According to HSE06, the Ag2GeK2S4(001) surface (space group Fddd, #70) (5.2 Å thick film) has a surface energy of 0.18 J/m².
At the MS0 level, Al4GaSb3Se3 (space group Pmm2, #25) (remark: doubtful: it includes the strain energy of another functional's geometry) shows a formation energy of -0.52 eV per atom.
According to SevenNet-l3i5 (machine-learned potential), Al4GaP2Sb3 (space group Cm, #8) has an elastic Debye temperature of 294.0 K.
At the HISS level, the (100) surface of Mg4AgCu (space group I422) (6.5 Å film) shows a work function of 3.31 eV.